Computed values

According to r²SCAN with HSE06 band edges, a silver monovacancy in chalcopyrite AlAgSe2 (at the defect's most favorable μ limit) has an E_f(q = 0, E_F = E_VBM) of 0.94 eV and an E_f(q = -1, E_F = E_VBM) of 1.06 eV.